Computed values

| formula | case | theory | remark | transition level above valence band of amorphous In3GaZn2O8 (+1/0) [eV] |
|---|---|---|---|---|
| nitrogen on the oxygen site near the interface of a-HfO2 on a-In3GaZn2O8 | 2.6 Å into the amorphous In3GaZn2O8 from interface 1 | HISS | one site in one model; a metastable level in HSE06; the glass itself may hold the carrier; includes a wider rearrangement of the stack; the same calculation in HSE06 missed its lab check | 2.38 |